formula; symmetry; system; method; remark; result
δ-Ni2Al3; P-3m1; -; PET-OMat-S (machine-learned potential); -; wavenumber of the lowest-lying optical phonon at the Brillouin zone centre (negative if imaginary) 193.1 1/cm
CdHgZnSe3; Imm2; -2.25% uniaxial strain along [100]; DFT (PBEsol); -; atomic volume 26.1 A^3/atom
PbCdO2; -; 2D slab, strained -2% along both in-plane axes; HSE03; doubtful; valence band maximum below the vacuum level 4.61 eV
In5N4As; Imm2, no. 44; -; DFT (PBEsol); -; D(E) averaged from about 0.2 eV below to about 0.2 eV above E_F 0.099 states/eV per atom
GaTlSb2; P4/mmm, no. 123; -; SCAN; -; theoretical energy gap 0.00 eV
YLaNa2O4; C2/m, no. 12; ε_[100] = -1%, uniaxial; r2SCAN meta-GGA; -; "reciprocal of the direction-averaged inverse hole effective mass 1.518 m0; E(ε) − E(0) 0.427 meV/atom; uniaxial stress (tension positive) -0.920 GPa"
Pb2CGe; R3m, no. 160; -; DFT (PBE); -; "C33 88.38 GPa; C44 19.60 GPa"
ordered PbS0.25Se0.5Te0.25; Pmm2, no. 25; biaxially strained by -1.5% in the (001) plane; HSEsol; -; theoretical energy gap 0.47 eV